Calculated properties

compound; symmetry; case; theory; remark; result; measured
rock-salt lithium hydride; -; neutral Li monovacancy (V(Li)), 54-atom cell; DFT-PBE; doubtful; "total magnetic moment per cell 0.000 μB; largest on-site spin moment 0.000 μB"; -
rock-salt CaTe; Fm-3m; (110) surface, 6.7 Å film; LAK; doubtful: it includes the strain energy of another functional's geometry; γ_surf 0.71 J m-2; -
In3Sn2; C2/m; -; DFT-PBE; -; calculated energy band gap 0.00 eV; -
TaNb2C3; I4/mmm; neutral C vacancy (next to 5 Nb and 1 Ta), 30-atom cell, from the pure elements; SCAN; doubtful: it includes the strain energy of another functional's geometry; E_f 0.39 eV; -
rock-salt rubidium bromide(001) surface; -; 17.0 Å film; hybrid DFT (HSE06); -; calculated energy band gap 5.35 eV; bulk RbBr (NaCl structure, Fm-3m): band gap 7.2 eV
monoclinic CdHg5SeS5; Pm; -; DFT-PBE; -; volume 27.3 Å3/atom; -
PdSn; Pnma; -; DFT-PBE; -; average DOS within approximately ±0.2 eV of the Fermi level 0.251 states/eV per atom; -
NbWSi4; C2/m; -; DFT (r2SCAN); -; average DOS within approximately ±0.4 eV of the Fermi level 0.244 states/eV per atom; -